Computed values

compound & case & theory & remark & result \\
\hline
bare (001) surface of monoclinic HfO2 & C atom (in C4H13N2Si; bonded to 3 H and N; one of 4 alike) of reacted SiH(NMe2)3 (split into C4H13N2Si (on Hf and O) and C2H6N (on Hf)), adsorbed at an areal density of 0.95/nm² & r²SCAN+rVV10 & the surface is metastable, as it has a lower form; other products may be lower & shortest C–H bond length 1.09 Å; d_max(C–H) 1.10 Å; internuclear distance of the carbon-nitrogen bond 1.45 Å; height above the topmost non-hydrogen atom of the adsorbate-free surface 3.3 Å \\
hydroxylated monoclinic ZrO2(-111), with 4.5 bridging OH per nm² & C atom (bonded to 3 H and N; one of 6 alike) of intact adsorbed SiH(NMe2)3, coverage 0.75 per nm² & r²SCAN+rVV10 & a bond of the surface opens & shortest C–H bond length 1.09 Å; d_max(C–H) 1.10 Å; internuclear distance of the carbon-nitrogen bond 1.49 Å; height above the topmost non-hydrogen atom of the adsorbate-free surface 2.0 Å \\
amorphous InGaZnO4 with 6.9 OH groups/nm² & C atom (in C4H13N2OSn; bonded to 3 H and N; C-N 1.46 Å; one of 2 alike) of the adsorbed product of the step O-Sn(NMe2)3* + H2O → O-Sn(NMe2)2(OH)* + HNMe2 (earlier: Sn(NMe2)4 binds at O-H and loses NMe2 as HNMe2), adsorbed at an areal density of 0.86/nm² & r²SCAN+rVV10 & one small patch, and a learned potential made the glass; the surface is metastable, as it has a lower form; the product may have lower forms & shortest C–H bond length 1.09 Å; d_max(C–H) 1.10 Å; height above the topmost non-hydrogen atom of the adsorbate-free surface 3.0 Å \\
W(110), with half a layer of O in threefold hollows (2×1) & C atom (in C2H5Zn; bonded to 3 H and C) of the adsorbed product of the step ZnEt2 → ZnEt* + Et*, coverage 0.88 per nm² & r²SCAN+rVV10 & the product may have lower forms & shortest C–H bond length 1.09 Å; d_max(C–H) 1.10 Å; bonded C–C distance 1.53 Å; height above the topmost non-hydrogen atom of the adsorbate-free surface 3.3 Å \\
clean AlN(10-10) slab & C atom (in C6H14N; bonded to 3 H and C; C-C 1.53 Å; one of 2 alike) of the adsorbed product of the step SiH3(NiPr2) → SiH3* + NiPr2*, adsorbed at an areal density of 1.08/nm² & r²SCAN+rVV10 & the product may have lower forms & shortest C–H bond length 1.09 Å; d_max(C–H) 1.11 Å; height above the topmost non-hydrogen atom of the adsorbate-free surface 2.1 Å \\
clean Pt(111) surface & C atom (in C6H18N3Ti; bonded to 3 H and N; one of 6 alike) of the adsorbed product of the step Ti(NMe2)4 → Ti(NMe2)3* + NMe2*, adsorbed at an areal density of 0.94/nm² & r²SCAN+rVV10 & the program warned about the relaxation's electronic state; the product may have lower forms & shortest C–H bond length 1.09 Å; d_max(C–H) 1.10 Å; internuclear distance of the carbon-nitrogen bond 1.47 Å; height above the topmost non-hydrogen atom of the adsorbate-free surface 2.9 Å \\
hydroxylated α-Al2O3(0001) slab carrying 15.3 bridging OH groups per square nanometer of surface & C atom (in a molecule with no bond to the surface; bonded to 3 H and C) of intact adsorbed HexSH, adsorbed at an areal density of 0.73/nm² & r²SCAN+rVV10 & - & shortest C–H bond length 1.09 Å; d_max(C–H) 1.10 Å; bonded C–C distance 1.52 Å; height above the topmost non-hydrogen atom of the adsorbate-free surface 3.1 Å \\
SiO2(101) (α-cristobalite, single SiOH: 4.9 nm⁻²) & C atom (in C8H23OSb2Si2; bonded to 2 H, O and C) of the adsorbed product of the step O-Sb(OEt)2* + Sb(SiMe3)3 → O-Sb(OEt)(Sb(SiMe3)2)* + SiMe3(OEt) (earlier: Sb(OEt)3 binds at O-H and loses OEt as EtOH), adsorbed at an areal density of 0.61/nm² & r²SCAN+rVV10 & the product may have lower forms & shortest C–H bond length 1.09 Å; d_max(C–H) 1.10 Å; internuclear distance of the carbon-oxygen bond 1.44 Å; bonded C–C distance 1.51 Å; height above the topmost non-hydrogen atom of the adsorbate-free surface 2.1 Å \\
clean GaAs(110) slab & C atom (bonded to 3 H and N; one of 8 alike) of intact adsorbed Zr(NMe2)4, adsorbed at an areal density of 0.74/nm² & r²SCAN+rVV10 & - & shortest C–H bond length 1.09 Å; d_max(C–H) 1.10 Å; internuclear distance of the carbon-nitrogen bond 1.45 Å; height above the topmost non-hydrogen atom of the adsorbate-free surface 4.4 Å \\
bare Rh(111) & C atom (bonded to 3 H and Si; one of 2 alike) of intact adsorbed SiMe2Cl2, coverage 1.01 per nm² & r²SCAN+rVV10 & at best metastable, as a reacted form is lower & shortest C–H bond length 1.09 Å; d_max(C–H) 1.10 Å; internuclear distance of the carbon-silicon bond 1.84 Å; height above the topmost non-hydrogen atom of the adsorbate-free surface 3.5 Å \\
NH2- and NH-covered beta-phase Si3N4(0001) (6.0 and 6.0 per nm², respectively) & C atom (in a molecule with no bond to the surface; bonded to 2 H and 2 C) of intact adsorbed EtCOOH, adsorbed at an areal density of 0.67/nm² & r²SCAN+rVV10 & - & shortest C–H bond length 1.09 Å; d_max(C–H) 1.10 Å; smallest bond length d(C–C) 1.51 Å; maximum C–C bond length 1.52 Å; height above the topmost non-hydrogen atom of the adsorbate-free surface 3.3 Å \\